DFT results

When AlInCu₂Se₄ [I4̄2m] is calculated with DFT-r2SCAN, the electron effective mass is 0.09 m0.
When Ga₂AgLiS₄ [I4̄] is calculated with DFT-r2SCAN, the electron effective mass is 0.26 m0.
When TiMgK₂Te₄ [I4̄2m] is calculated with DFT-r2SCAN, the electron effective mass is 1.22 m0.
When MgBaS₂O₈ [R3̄] is calculated with DFT-r2SCAN, the electron effective mass is 0.49 m0.
When RhKTe₂ [R3̄m] is calculated with DFT-r2SCAN, the electron effective mass is 0.25 m0.
When Ga₃InZn₂O₈ [R3̄m] is calculated with WC, the electron effective mass is 0.22 m0.
We ran revTPSS on PbMgSnS3 [Imm2] (remark: doubtful: the gap is so narrow that the bands may be inverted) and found that its electron effective mass is 0.24 m0.
We ran DFT-PBEsol on KRbTe [P4/nmm] and found that its electron effective mass is 0.25 m0.
We ran r²SCAN+D3(BJ)-ATM on Y₃Ga₂N₅ [R3m] and found that its electron effective mass is 0.18 m0.
We ran DFT-PBEsol on PbCa₂SrTe₂Se₂ [P2/m] and found that its electron effective mass is 0.36 m0.
When AuLaOS [Cmme] is calculated with DFT-r2SCAN (remark: doubtful), the electron effective mass is 0.37 m0.
When Fr2SeS2 [Cmc21] is calculated with DFT-PBEsol, the electron effective mass is 0.57 m0.
We ran AK13 on InLu₇O₁₂ [Pm] and found that its electron effective mass is 0.93 m0.
When Sb₂S₂Se [R3̄m] is calculated with rev-vdW-DF2, the electron effective mass is 0.16 m0.
We ran optB88-vdW on Mg5CdS2Se4 [P1] and found that its electron effective mass is 0.20 m0.
When ZnCdLi₂Sb₂ [R3m] is calculated with DFT-PBEsol, the electron effective mass is 0.05 m0.